Simulation summary

Calculations on a (211) slab of Zr3Si (space group P42/n) with GGA-PBEsol yield a surface energy of 2.06 J/m2.

Calculations on a (130) slab of GaSb15Br48 (space group Cm) with r²SCAN+rVV10 yield a surface energy of 0.16 J/m2.